| Formula | Space group | Functional | Result |
|---|---|---|---|
| ZnMg2Te3 | P-3m1, no. 164 | DFT-PBEsol | near-Fermi-level density of states (DOS, window half-width ≈ 0.2 eV) 0.252 states/eV per atom |
| Mg7Ga | Fm-3m | r2SCAN+D3(BJ)+SOC | theoretical VBM–CBM gap 0.00 eV |